Compound & Symmetry & Functional & Total-energy difference E − E(ordered Pmc21) [meV atom⁻¹] \\
\hline
Mg₂Ca₂SiGe & Cm & HSE06 & 0.049 \\